aqueous half-reaction [MoCl(OH)3(H2O)2] + H⁺ + e⁻ ⇌ [MoCl(OH)2(H2O)3]
functional: ωB97M-V/SMD//B3LYP-D4 with 12 explicit outer waters
remark: the method's mean absolute error on like measurements is 0.19 V
standard reduction potential vs SHE: 0.01 V

aqueous half-reaction [IrCl2(H2O)4]²⁺ + e⁻ ⇌ [IrCl2(H2O)4]⁺
functional: PBE0-D3(BJ)/SMD//B3LYP-D4 with no outer waters and a literature proton hydration energy
remark: the same calculation in ωB97M-V/SMD missed its lab check; the method's mean absolute error on like measurements is 0.38 V
standard reduction potential vs SHE: 2.04 V

the aqueous half-reaction [Cu(C2H3O2)(H2O)5]⁺ + e⁻ ⇌ [Cu(C2H3O2)(H2O)] + 4 H2O, ligand, in any protonation state: acetate
functional: r2SCAN-D4/SMD//B3LYP-D4 with no outer waters and a literature proton hydration energy
remark: the same calculation in ωB97M-V/SMD missed its lab check; the method's mean absolute error on like measurements is 0.26 V
standard reduction potential vs SHE: 0.11 V

aqueous half-reaction [MoF2(OH)2(H2O)2] + H⁺ + e⁻ ⇌ [MoF2(OH)(H2O)3]
functional: PBE0-D3(BJ)/SMD//B3LYP-D4 with 12 explicit outer waters
remark: the method's mean absolute error on like measurements is 0.19 V
standard reduction potential vs SHE: 0.00 V

aqueous half-reaction [Cu(C3H3NS)(H2O)5]²⁺ + e⁻ ⇌ [Cu(C3H3NS)(H2O)3]⁺ + 2 H2O, ligand, in any protonation state: thiazole
functional: r2SCAN-D4/SMD//B3LYP-D4 with 12 explicit outer waters
remark: the method's mean absolute error on like measurements is 0.30 V
standard reduction potential vs SHE: 0.26 V

aqueous half-reaction [Co(NO3)(H2O)5]²⁺ + e⁻ ⇌ [Co(NO3)(H2O)5]⁺, ligand, in any protonation state: nitrate
functional: ωB97M-V/C-PCM//B3LYP-D4 with no outer waters and a literature proton hydration energy
remark: the same calculation in ωB97M-V/SMD missed its lab check
standard reduction potential vs SHE: 3.13 V

aqueous half-reaction [Cu(CHN4)(H2O)4]⁺ + e⁻ ⇌ [Cu(CHN4)(H2O)2] + 2 H2O, ligand, in any protonation state: tetrazolate
functional: r2SCAN-D4/SMD//B3LYP-D4 with 12 explicit outer waters
remark: the method's mean absolute error on like measurements is 0.30 V
standard reduction potential vs SHE: 0.10 V

aqueous half-reaction [Cu(C4H13N3)(H2O)2]²⁺ + e⁻ ⇌ [Cu(C4H13N3)(H2O)]⁺ + H2O, ligand, in any protonation state: diethylenetriamine
functional: PBE0-D3(BJ)/SMD//B3LYP-D4 with 12 explicit outer waters
remark: the method's mean absolute error on like measurements is 0.19 V
standard reduction potential vs SHE: -0.46 V

aqueous half-reaction [Fe(NH3)(H2O)5]³⁺ + e⁻ ⇌ [Fe(NH3)(H2O)5]²⁺
functional: PBE0-D3(BJ)/SMD//B3LYP-D4 with 12 explicit outer waters
remark: the method's mean absolute error on like measurements is 0.19 V
standard reduction potential vs SHE: 0.92 V

the aqueous half-reaction [MoO2F2(OH)]⁻ + H⁺ + e⁻ ⇌ [MoOF2(OH)2]⁻
functional: PBE0-D3(BJ)/SMD//B3LYP-D4 with no outer waters
remark: the same calculation in ωB97M-V/SMD missed its lab check; the method's mean absolute error on like measurements is 0.38 V
standard reduction potential vs SHE: 0.21 V

the aqueous half-reaction [Mn(OH)2(H2O)4]⁺ + e⁻ ⇌ [Mn(OH)2(H2O)4]
functional: PBE0-D3(BJ)/SMD//B3LYP-D4 with 12 explicit outer waters
remark: the method's mean absolute error on like measurements is 0.19 V
standard reduction potential vs SHE: 0.55 V

aqueous half-reaction [RuO(H2O)5]²⁺ + e⁻ ⇌ [Ru(OH)2(H2O)4]⁺
functional: ωB97M-V/SMD//B3LYP-D4 with no outer waters and a literature proton hydration energy
remark: this method missed its lab check; the method's mean absolute error on like measurements is 0.49 V
standard reduction potential vs SHE: 1.35 V

aqueous half-reaction [Cu(C6H4NO2)(H2O)4]⁺ + e⁻ ⇌ [Cu(C6H4NO2)(H2O)] + 3 H2O, ligand, in any protonation state: picolinate
functional: r2SCAN-D4/SMD//B3LYP-D4 with 12 explicit outer waters
remark: the method's mean absolute error on like measurements is 0.30 V
standard reduction potential vs SHE: -0.08 V

aqueous half-reaction [Cu(C5H5N)(H2O)4]²⁺ + e⁻ ⇌ [Cu(C5H5N)(H2O)2]⁺ + 2 H2O, ligand, in any protonation state: pyridine
functional: ωB97M-V/C-PCM//B3LYP-D4 with no outer waters and a literature proton hydration energy
remark: the same calculation in ωB97M-V/SMD missed its lab check
standard reduction potential vs SHE: 1.00 V

aqueous half-reaction [Fe(CN)6]³⁻ + e⁻ ⇌ [Fe(CN)6]⁴⁻, ligand, in any protonation state: cyanide
functional: ωB97M-V/SMD//B3LYP-D4 with 12 explicit outer waters
remark: the method's mean absolute error on like measurements is 0.19 V
standard reduction potential vs SHE: 0.33 V

aqueous half-reaction [RuO3(OH)(H2O)] + e⁻ ⇌ [RuO3(OH)(H2O)]⁻
functional: LC-ωPBE-D3(BJ)/SMD//B3LYP-D4 with no outer waters and a literature proton hydration energy
remark: the same calculation in ωB97M-V/SMD missed its lab check; the method's mean absolute error on like measurements is 0.44 V
standard reduction potential vs SHE: 1.45 V

aqueous half-reaction [VO2(H2O)4]⁺ + e⁻ ⇌ [VO(OH)2(H2O)2] + H2O
functional: ωB97M-V/C-PCM//B3LYP-D4 with no outer waters and a literature proton hydration energy
remark: the same calculation in ωB97M-V/SMD missed its lab check
standard reduction potential vs SHE: 1.20 V

aqueous half-reaction [Cu(C2F3O2)(H2O)5]⁺ + e⁻ ⇌ [Cu(C2F3O2)(H2O)3] + 2 H2O, ligand, in any protonation state: trifluoroacetate
functional: r2SCAN-D4/SMD//B3LYP-D4 with 12 explicit outer waters
remark: the method's mean absolute error on like measurements is 0.30 V
standard reduction potential vs SHE: -0.09 V

half-reaction [VOCl(OH)(H$_{2}$O)$_{3}$]⁺(aq) + H⁺(aq) + e⁻ → [VOCl(H$_{2}$O)$_{4}$]⁺(aq)
functional: PBE0-D3(BJ)/SMD//B3LYP-D4 with no outer waters
remark: the same calculation in ωB97M-V/SMD missed its lab check; the method's mean absolute error on like measurements is 0.38 V
standard reduction potential vs SHE: 1.46 V

half-reaction [MoO(OH)$_{2}$(H$_{2}$O)$_{3}$]⁺(aq) + H⁺(aq) + e⁻ → [Mo(OH)$_{3}$(H$_{2}$O)$_{3}$]⁺(aq)
functional: PBE0-D3(BJ)/SMD//B3LYP-D4 with no outer waters
remark: the same calculation in ωB97M-V/SMD missed its lab check; the method's mean absolute error on like measurements is 0.38 V
standard reduction potential vs SHE: -0.17 V

aqueous half-reaction [Ir(NH3)4(H2O)2]⁴⁺ + e⁻ ⇌ [Ir(NH3)4(H2O)2]³⁺
functional: LC-ωPBE-D3(BJ)/SMD//B3LYP-D4 with no outer waters and a literature proton hydration energy
remark: the same calculation in ωB97M-V/SMD missed its lab check; the method's mean absolute error on like measurements is 0.44 V
standard reduction potential vs SHE: 2.82 V

aqueous half-reaction [Pt(OH)4(H2O)2] + 2 e⁻ ⇌ [Pt(OH)4]²⁻ + 2 H2O
functional: r2SCAN-D4/SMD//B3LYP-D4 with no outer waters and a literature proton hydration energy
remark: the same calculation in ωB97M-V/SMD missed its lab check; the method's mean absolute error on like measurements is 0.26 V
standard reduction potential vs SHE: 0.13 V

aqueous half-reaction [Cu(C2H3N3)(H2O)5]²⁺ + e⁻ ⇌ [Cu(C2H3N3)(H2O)2]⁺ + 3 H2O, ligand, in any protonation state: 1,2,3-triazole
functional: LC-ωPBE-D3(BJ)/SMD//B3LYP-D4 with no outer waters and a literature proton hydration energy
remark: the same calculation in ωB97M-V/SMD missed its lab check; the method's mean absolute error on like measurements is 0.44 V
standard reduction potential vs SHE: 0.91 V

aqueous half-reaction [Ir(OH)2(H2O)4]²⁺ + H⁺ + e⁻ ⇌ [Ir(OH)(H2O)5]²⁺
functional: LC-ωPBE-D3(BJ)/SMD//B3LYP-D4 with no outer waters
remark: the same calculation in ωB97M-V/SMD missed its lab check; the method's mean absolute error on like measurements is 0.44 V
standard reduction potential vs SHE: 1.23 V